DFT results

Calculations on monoclinic ZrHf6N7 in C2/m with r2SCAN yield a DOS within ~0.4 eV of E_F of 0.298 states/eV per atom.